1. HfO$_6$Pb$_2$Sn [P4/mmm], constrained to the Pb$_2$TiSnO$_6$ lattice: GGA-PBEsol avg. NN distance r$_{NN}$ 2.159 Å, mean distance between the hafnium site and the 6 closest atoms 2.005 Å
2. Bi2Se [P-3m1], +3% biaxial strain in the (10-10) plane, other dimensions held: r²SCAN avg. NN distance r$_{NN}$ 3.001 Å, minimum first-shell coordination distance d$_{min}$ of Se 2.914 Å, longest Se bond length in the first coordination shell 3.499 Å
3. Al$_3$N$_8$V$_3$ [P-6], uniaxial [1-100] strain of +1.6%, laterally clamped: GGA-PBEsol avg. NN distance r$_{NN}$ 1.783 Å, minimum first-shell coordination distance d$_{min}$ of N 1.733 Å, longest N bond length in the first coordination shell 1.944 Å
4. AlAsGaN [P3m1], constrained to the GaAlNP lattice: GGA-PBEsol avg. NN distance r$_{NN}$ 2.022 Å, mean distance between the arsenic site and the 4 closest atoms 2.324 Å
5. CuGe$_3$Te$_4$ [Cmmm], uniaxial [001] strain of +1.6%, laterally clamped: GGA-PBE avg. NN distance r$_{NN}$ 2.900 Å, minimum first-shell coordination distance d$_{min}$ of Ge 2.937 Å, longest Ge bond length in the first coordination shell 3.028 Å
6. As$_6$GaIn$_5$ [Pm], +1.5% biaxial strain in (010), no Poisson relaxation: GGA-PBE avg. NN distance r$_{NN}$ 2.640 Å, minimum first-shell coordination distance d$_{min}$ of Ga 2.545 Å, longest Ga bond length in the first coordination shell 2.593 Å
7. cuprous bromide, sheet, constrained to the CuI lattice: GGA-PBE avg. NN distance r$_{NN}$ 2.537 Å, z$_{max}$ − z$_{min}$ of the atomic positions 2.961 Å, mean distance between the bromine site and the 4 closest atoms 2.537 Å
8. Fe$_5$NiO$_8$ [R-3m], +1% biaxial strain in (0001), no Poisson relaxation: GGA-PBE (remark: not the ground state) avg. NN distance r$_{NN}$ 1.973 Å, minimum first-shell coordination distance d$_{min}$ of Fe 1.932 Å, longest Fe bond length in the first coordination shell 2.079 Å
9. BrPZn$_2$, sheet, -0.75% uniaxial strain along the shortest lattice vector: GGA-PBEsol avg. NN distance r$_{NN}$ 2.351 Å, z$_{max}$ − z$_{min}$ of the atomic positions 3.630 Å, minimum first-shell coordination distance d$_{min}$ of P 2.249 Å, longest P bond length in the first coordination shell 2.284 Å, lateral strain ε$_{lat}$ (in-plane) 0.358 %
10. Al$_2$LaO$_6$Y [Imm2], applied [001]–[100] shear of +1.8%: GGA-PBEsol avg. NN distance r$_{NN}$ 1.981 Å, minimum first-shell coordination distance d$_{min}$ of La 2.343 Å, longest La bond length in the first coordination shell 2.979 Å
11. BaNiS$_2$ [P4/nmm], uniaxial [001] strain of +2%, laterally clamped: GGA-PBE avg. NN distance r$_{NN}$ 2.541 Å, minimum first-shell coordination distance d$_{min}$ of Ni 2.337 Å, longest Ni bond length in the first coordination shell 2.342 Å
12. In2Ga3Al3N8 [Pm], +3.38% shear strain between [001] and [010]: GGA-PBE avg. NN distance r$_{NN}$ 1.947 Å, minimum first-shell coordination distance d$_{min}$ of In 2.084 Å, longest In bond length in the first coordination shell 2.209 Å
13. B$_4$N$_3$P [Cm], applied [010]–[100] shear of +2.4%: r²SCAN avg. NN distance r$_{NN}$ 1.625 Å, minimum first-shell coordination distance d$_{min}$ of B 1.580 Å, longest B bond length in the first coordination shell 1.796 Å
14. CGeRb$_4$S$_2$Si$_2$ [Cm], uniaxial [100] strain of +2.4%, laterally clamped: GGA-PBE avg. NN distance r$_{NN}$ 2.578 Å, minimum first-shell coordination distance d$_{min}$ of Si 1.816 Å, longest Si bond length in the first coordination shell 1.816 Å
15. Ag$_3$Pd$_3$Sn$_2$ [Pmm2], +3% biaxial strain in (001), no Poisson relaxation: GGA-PBE avg. NN distance r$_{NN}$ 2.875 Å, minimum first-shell coordination distance d$_{min}$ of Sn 2.861 Å, longest Sn bond length in the first coordination shell 3.083 Å
16. PtSe$_4$Sn [P-3m1], constrained to the SnPtS$_4$ lattice: PBE+D3(BJ) avg. NN distance r$_{NN}$ 2.575 Å, mean distance between the selenium site and the 3 closest atoms 2.575 Å
17. zirconium orthosilicate [Imm2], applied [100]–[001] shear of +2.4%: GGA-PBE avg. NN distance r$_{NN}$ 1.713 Å, minimum first-shell coordination distance d$_{min}$ of Si 1.628 Å, longest Si bond length in the first coordination shell 1.636 Å
18. CoNiO$_2$ [P2/m], +2.4% biaxial strain in (100), no Poisson relaxation: GGA-PBE avg. NN distance r$_{NN}$ 2.120 Å, minimum first-shell coordination distance d$_{min}$ of Co 2.120 Å, longest Co bond length in the first coordination shell 2.178 Å
19. Sc3In2N5 [C2/m], -2.25% uniaxial strain along [001], other dimensions held: GGA-PBE avg. NN distance r$_{NN}$ 2.239 Å, minimum first-shell coordination distance d$_{min}$ of N 2.215 Å, longest N bond length in the first coordination shell 2.335 Å
20. ScAl2 [Fd-3m], on the lattice of ScCo2: GGA-PBE avg. NN distance r$_{NN}$ 2.576 Å, mean distance between the aluminum site and the 6 closest atoms 2.436 Å
21. antiperovskite CGaMn$_3$, constrained to the Mn$_3$AlC lattice: GGA-PBEsol avg. NN distance r$_{NN}$ 2.035 Å, mean distance between the gallium site and the 12 closest atoms 2.658 Å
22. Co2Ti2SiGe [P-6m2], on the lattice of Co2Ni2SiGe: GGA-PBEsol avg. NN distance r$_{NN}$ 2.309 Å, mean distance between the titanium site and the 11 closest atoms 2.464 Å
23. S$_2$Se$_2$SiSn, sheet, under an in-plane biaxial strain of +2.4%: GGA-PBEsol avg. NN distance r$_{NN}$ 2.450 Å, z$_{max}$ − z$_{min}$ of the atomic positions 2.885 Å, minimum first-shell coordination distance d$_{min}$ of Sn 2.590 Å, longest Sn bond length in the first coordination shell 2.684 Å
24. ordered Ta$_{0.5}$Nb$_{0.5}$O$_2$ [Pmmm], uniaxial [010] strain of +1%, laterally clamped: r²SCAN avg. NN distance r$_{NN}$ 2.014 Å, minimum first-shell coordination distance d$_{min}$ of Nb 2.014 Å, longest Nb bond length in the first coordination shell 2.098 Å
25. NbO$_3$Pb [Pm-3m], constrained to the PbTiO$_3$ lattice: r²SCAN avg. NN distance r$_{NN}$ 2.133 Å, mean distance between the niobium site and the 6 closest atoms 1.970 Å
26. HfO$_8$TiZr$_2$ [I-42m], uniaxial [001] strain of +1.6%, laterally clamped: GGA-PBE avg. NN distance r$_{NN}$ 1.988 Å, minimum first-shell coordination distance d$_{min}$ of Ti 1.862 Å, longest Ti bond length in the first coordination shell 1.862 Å
27. SeTeTi, sheet: GGA-PBE avg. NN distance r$_{NN}$ 2.629 Å, z$_{max}$ − z$_{min}$ of the atomic positions 3.283 Å, unit cell dimension a 3.642 Å, mean distance between the titanium site and the 6 closest atoms 2.673 Å
28. Ga$_2$In$_2$SSe$_3$ [P3m1], +2% biaxial strain in (0001), no Poisson relaxation: PBE+D3(BJ) avg. NN distance r$_{NN}$ 2.562 Å, minimum first-shell coordination distance d$_{min}$ of Se 2.528 Å, longest Se bond length in the first coordination shell 2.636 Å
29. AgCu$_2$Sn [Pm], uniaxial [001] strain of +3.6%, laterally clamped: r²SCAN avg. NN distance r$_{NN}$ 2.683 Å, minimum first-shell coordination distance d$_{min}$ of Cu 2.620 Å, longest Cu bond length in the first coordination shell 3.421 Å
30. SSeZr [P6$_3$mc], constrained to the MoSSe lattice: PBE+D3(BJ) avg. NN distance r$_{NN}$ 2.532 Å, mean distance between the zirconium site and the 6 closest atoms 2.566 Å
31. ZrHfS3Se [P3m1], on the lattice of ZrTiS3Se: PBE+D3(BJ) avg. NN distance r$_{NN}$ 2.541 Å, mean distance between the hafnium site and the 6 closest atoms 2.572 Å
32. MnRh [Pm-3m], +2% biaxial strain in (001), no Poisson relaxation: GGA-PBEsol avg. NN distance r$_{NN}$ 2.622 Å, minimum first-shell coordination distance d$_{min}$ of Rh 2.622 Å, longest Rh bond length in the first coordination shell 2.622 Å